Calculated properties

compound & symmetry & case & measured & method & remark & result \\
\hline
InGe & F$\bar{4}$3m, no. 216 & P = 4 GPa & - & PBEsol & - & DOS within ~0.2 eV of E$_{F}$ 0.605 states/eV per atom; mean carrier speed at the Fermi energy 7.621 10⁵ m/s; elastic constant C$_{11}$ 57.96 GPa; elastic constant C$_{12}$ 68.16 GPa; elastic constant C$_{44}$ -7.77 GPa \\
ordered Hf$_{0.5}$Zr$_{0.5}$O$_{2}$ & Pc, no. 7 & - & - & PBEsol & - & mean atomic volume 11 Å³/atom \\
K$_{3}$Cl$_{2}$Br & P$\bar{3}$m1, no. 164 & - & - & PBE+D3(BJ) & - & hole effective mass (harmonic mean over directions) 1.299 m_e \\
Cd$_{7}$Pb & P4/mmm, no. 123 & - & - & PBE & - & mean atomic volume 23 Å³/atom \\
CaLiBi & P4/nmm, no. 129 & - & - & r2SCAN & without LO-TO splitting & top zone-centre optical mode 355 cm^-1 \\
Mg2SnSiO6 & R3 & - & - & rigid-ion Morse (force field) & - & Voigt–Reuss–Hill shear modulus 74.33 GPa; modulus of elasticity (Hill average) 193.6 GPa; elastic constant C$_{11}$ 328.7 GPa; elastic constant C$_{12}$ 140.4 GPa; elastic constant C$_{13}$ 76.73 GPa; elastic constant C$_{33}$ 252.7 GPa \\
In$_{2}$GaAs$_{3}$ & Imm2, no. 44 & - & - & PBE & doubtful: it includes the strain energy of another functional's geometry & E$_{form}$ -0.3 eV per atom \\
WAl4 & Cm & +1% uniaxial strain along [001] & unstrained WAl4 (Cm): density 6.04 g/cm³ (X-ray) & r2SCAN & - & lattice parameter a 5.236 angstrom; b 17.64 angstrom; lattice parameter c 5.251 angstrom; calculated density 6.086 g/cm3; average nearest-neighbor distance ⟨d$_{NN}$⟩ 2.610 angstrom; minimum first-shell distance around Al 2.541 angstrom \\